Calculated properties

formula; system; functional; remark; core-level Zr 3d5/2 binding energy (from the vacuum level of the adsorbate-free surface, calibrated to one measured line) [eV]
hydroxylated monoclinic ZrO2(001), with 7.5 bridging OH per nm²; "surface Zr atom (bonded to 6 O, and to Cl of the adsorbate; 1.1 Å below the adsorbate-free surface's top heavy atom) beside reacted SiMe3Cl (split into C3H9Si (on O) and Cl (on Zr)), coverage 0.93 per nm²"; PBEsol ΔSCF on r2SCAN+rVV10 geometries; "its lab check passed, but had no case like this; its calibration, in a metal, may not carry over; other products may be lower; less sure for a transition metal in a compound"; 186.14